DFT results

PET-OMAD-S (machine-learned potential) predicts that Cd2Sn2AsP3 (C2) has a bulk modulus B of 60 GPa.

PET-MAD-S 1.6 (machine-learned potential) gives In5P2Sb3 (Imm2) a bulk modulus B of 50 GPa.

SevenNet-l3i5+D3(BJ) (machine-learned potential) gives ScInO3 (R-3) a bulk modulus B of 166 GPa.

DFT (r2SCAN) predicts that In4P3Sb (P-43m) has a bulk modulus B of 61 GPa.

PET-OMat-S (machine-learned potential) predicts that C (Fd-3m) has a bulk modulus B of 424 GPa. Experimentally, C (Fd-3m) has a bulk modulus of 420 GPa (diamond, single crystal).

DFT-PBE gives La4MgZn3 (Im-3m) a bulk modulus B of 42 GPa.

GFN1-xTB (tight binding) predicts that SnGeSi22 (P1) has a bulk modulus B of 83 GPa.

PET-MAD-S 1.6 (machine-learned potential) gives Sc3In2AlN6 (C2/m) a bulk modulus B of 199 GPa.

r2SCAN+D3(BJ)-ATM predicts that Zr3TaC4 (Pm-3m) has a bulk modulus B of 261 GPa.

DFT-PBE gives ZnCdS2 (P-4m2) a bulk modulus B of 61 GPa.

DFT (r2SCAN) gives α-quartz germania a bulk modulus B of 41 GPa. When it is measured, the bulk modulus is 34.3 GPa (quartz structure, isothermal, no pressure derivative given, static compression).

EAM (force field) gives L10 PdNi (P4/mmm) a bulk modulus B of 155 GPa.